Computed values

| crystal | method | remark | result |
|---|---|---|---|
| amorphous Sn0.45In0.35Zr0.14Ge0.06O1.82 | r²SCAN+rVV10 | a learned potential made the glass | density 6.42 g/cm³ |
| amorphous Nb0.51Ta0.17Ti0.12Te0.2O2.34 | r²SCAN+rVV10 | a learned potential made the glass | density 5.118 g/cm³; Young's modulus 75.283 GPa; mean coordination of the cations 5.328; mean bond length 1.954 Å; formation energy -2.606 eV/atom |
| amorphous silicon oxynitride (SiO1.455N0.364) | r²SCAN+rVV10 | a learned potential made the glass | density 2.51 g/cm³ |
| amorphous Al78Hf11Ti11 oxide | r²SCAN+rVV10 | a learned potential made the glass | density 4.209 g/cm³; Young's modulus 152.550 GPa; mean coordination of the cations 4.974; mean bond length 1.874 Å; formation energy -3.298 eV/atom |
| amorphous aluminum calcium silicon oxynitride (Al0.66Ca0.2Si0.14O1.125N0.23) | r²SCAN+rVV10 | a learned potential made the glass | density 2.969 g/cm³; Young's modulus 131.631 GPa; mean coordination of the cations 4.602; mean bond length 1.956 Å; formation energy -2.874 eV/atom |
| amorphous Te0.69Sb0.19Ge0.12 | r²SCAN+rVV10 | a learned potential made the glass | density 5.693 g/cm³; Young's modulus 20.199 GPa; mean coordination 2.592; mean bond length 2.805 Å; formation energy 0.030 eV/atom |
| amorphous Nb0.58La0.42O2.08 | r²SCAN+rVV10 | a learned potential made the glass | density 5.26 g/cm³ |
| amorphous Te0.72Ge0.19S0.09 | r²SCAN+rVV10 | a learned potential made the glass | density 5.16 g/cm³ |
| amorphous Zr0.67Ti0.33Ox | r²SCAN+rVV10 | a learned potential made the glass | density 5.027 g/cm³; Young's modulus 135.132 GPa; mean coordination of the cations 6.270; mean bond length 2.077 Å; formation energy -3.543 eV/atom |
| amorphous Zr50Bi25W25 oxide | r²SCAN+rVV10 | a learned potential made the glass | density 6.40 g/cm³ |
| amorphous Ti0.56Ta0.44O2.22 | r²SCAN+rVV10 | a learned potential made the glass | density 5.901 g/cm³; Young's modulus 109.265 GPa; mean coordination of the cations 5.691; mean bond length 1.955 Å; formation energy -3.160 eV/atom |
| amorphous Te0.66Ge0.24Si0.1 | a learned potential | - | density 4.990 g/cm³; number density 28.768 atoms/nm³; mean coordination 2.740 |
| non-crystalline Fe82B14Si4 | r2SCAN meta-GGA | a learned potential made the glass | density 7.32 g/cm³ |
| amorphous Si36La32Sc22Ta10 oxide | a learned potential | - | density 4.739 g/cm³; number density 71.455 atoms/nm³; mean coordination of the cations 5.701 |
| amorphous Te0.89Ga0.11 | r²SCAN+rVV10 | a learned potential made the glass | density 5.612 g/cm³; Young's modulus 19.963 GPa; mean coordination 2.505; mean bond length 2.779 Å; formation energy 0.011 eV/atom |
| amorphous Te0.79Si0.21 | r²SCAN+rVV10 | a learned potential made the glass | density 4.901 g/cm³; Young's modulus 17.502 GPa; mean coordination 2.497; mean bond length 2.633 Å; formation energy 0.047 eV/atom |